Calculated properties

Formula & Symmetry & Case & Functional & Remark & Result \\
\hline
Ni3Mo2O8(SeO3) & P-1 & (010) facet, top layer a half-occupied layer of O, then Se, from the bulk band edges & r2SCAN+U & - & EA 4.90 eV \\
Ca2Co & C2/m & - & r2SCAN+rVV10 & - & E_exf per unit area 57.7 meV/Å^2; exfoliation energy per atom 230 meV atom⁻¹; monolayer density of states at the Fermi level 0.45 per eV per atom; work function W of the 2D sheet 2.99 eV; geometric thickness of one layer (without vdW radii) 4.78 Å \\
ZnNiO2(10-11) surface & R-3m & top layer a half-occupied layer of Zn, then O & r2SCAN+U & - & Zn surface-atom displacement along the outward normal, referenced to the slab center -0.28 Å \\
4H-zinc sulfide & P6_3mc & chlorine dopant on a sulfur site, 2b site (1/3, 2/3, 0.44) & r2SCAN with HSE06 band edges & further charges may be stable & (+/−) charge transition level above the VBM 3.28 eV; (+/−) charge transition level below the CBM 0.12 eV \\